First-principles data

DFT (r2SCAN) predicts that rhombohedral BrSiY<sub>2</sub> (No. 166) has a volume of 26.3 Å³/atom.